Simulation summary

r2SCAN predicts that Mn substituting for Co at the Σ3 (112)[1-10] symmetric tilt grain boundary of fluorite CoSi2 (2.89 solute atoms per nm²) (remark: the solute changed the boundary's structure) has a d_min(Mn-Si) of 2.39 Å, a manganese solute charge by Bader partitioning of 0.22 e, an extra boundary-normal displacement of the grains compared with the clean boundary (positive = expansion) of 0.11 Å and a Mn solute magnetic moment of 2.48 Bohr magnetons.
r2SCAN predicts that Mn substituting for Ti at the (113) twin boundary in C54 TiSi2 (1.4 solute atoms per nm², with a the shortest axis and c the longest) has a d_min(Mn-Si) of 2.33 Å, a manganese solute charge by Bader partitioning of 0.06 e and an extra boundary-normal displacement of the grains compared with the clean boundary (positive = expansion) of -0.03 Å.